Simulation summary

DFT-r2SCAN run on orthorhombic ordered MgS0.25Te0.75 in Pmn21, Sb-for-S substitution, 1 in 4 finished: cell length a = 8.995 Å, b = 7.714 Å, c = 7.251 Å, doped-site bond distance d_avg, averaged over the 4 nearest neighbours = 2.784 Å, relative change in volume per atom = 2.634 %